rhombohedral AgCo3CrSe5 (R3m) by r2SCAN => energy gain of the FM state over the most stable alternative spin configuration -104 meV per magnetic atom
orthorhombic K2CrS2 (Ibam) by r2SCAN+rVV10 => energy gain of the FM state over the most stable alternative spin configuration -144 meV per magnetic atom
Ca2MoCl6 (Pmma) by r2SCAN+U+rVV10 => energy gain of the FM state over the most stable alternative spin configuration -268 meV per magnetic atom
monoclinic Li2FeO3 (C2/c) by r2SCAN+U => energy gain of the FM state over the most stable alternative spin configuration -15 meV per magnetic atom
monoclinic NiCoO(PO4) (C2/c) by r2SCAN+U (remark: the magnetic order is undecided) => energy gain of the FM state over the most stable alternative spin configuration -4.5 meV per magnetic atom
triclinic Mn2FeCl7 (P1) by r2SCAN+rVV10 => energy gain of the FM state over the most stable alternative spin configuration -152 meV per magnetic atom
triclinic CuVBr4 (P-1) by r2SCAN+U+rVV10 => energy gain of the FM state over the most stable alternative spin configuration 9 meV per magnetic atom
monoclinic V2TeO6 (C2/c) by r2SCAN+rVV10 => energy gain of the FM state over the most stable alternative spin configuration 2 meV per magnetic atom
tetragonal europium(II) sulfate (EuSO4) (I-42m) by r2SCAN => energy gain of the FM state over the most stable alternative spin configuration 1 meV per magnetic atom
Fe2GeSe5 (C2) by r2SCAN => energy gain of the FM state over the most stable alternative spin configuration -417 meV per magnetic atom
FeTiO3 (Cc) by r2SCAN+U => energy gain of the FM state over the most stable alternative spin configuration -22 meV per magnetic atom
rhombohedral Ba3Ir2O9 (R-3m) by r2SCAN => energy gain of the FM state over the most stable alternative spin configuration -139 meV per magnetic atom
Mn2RuGe (P4/mmm) by r2SCAN => energy gain of the FM state over the most stable alternative spin configuration -93 meV per magnetic atom
tetragonal KCr2Cl5 (P4/mmm) by PBE => energy gain of the FM state over the most stable alternative spin configuration -337 meV per magnetic atom
orthorhombic MnNi (Pnma) by r2SCAN => energy gain of the FM state over the most stable alternative spin configuration -174 meV per magnetic atom
triclinic K2BaCrCl6 (P-1) by r2SCAN+rVV10 => energy gain of the FM state over the most stable alternative spin configuration -6 meV per magnetic atom
orthorhombic Li5Fe3O8 (F222) by r2SCAN+U => energy gain of the FM state over the most stable alternative spin configuration -14 meV per magnetic atom
orthorhombic Ca5Fe3O8 (F222) by r2SCAN+U (remark: the magnetic order is undecided) => energy gain of the FM state over the most stable alternative spin configuration -6.9 meV per magnetic atom
tetragonal Li2MnCuP2 (I-42d) by r2SCAN => energy gain of the FM state over the most stable alternative spin configuration 81 meV per magnetic atom
orthorhombic NaV2Br6 (Fdd2) by r2SCAN+U => energy gain of the FM state over the most stable alternative spin configuration 9 meV per magnetic atom
tetragonal Ca3La3Sb4 (P4/nmm) by r2SCAN => energy gain of the FM state over the most stable alternative spin configuration 38 meV per magnetic atom
orthorhombic dibarium ferrite (Ba2Fe2O5) (Pmma) by r2SCAN+U => energy gain of the FM state over the most stable alternative spin configuration -262 meV per magnetic atom
orthorhombic NiCoOF3 (Pmn21) by r2SCAN+U => energy gain of the FM state over the most stable alternative spin configuration -142 meV per magnetic atom
tetragonal Mn2OIBr (I4mm) by r2SCAN => energy gain of the FM state over the most stable alternative spin configuration -157 meV per magnetic atom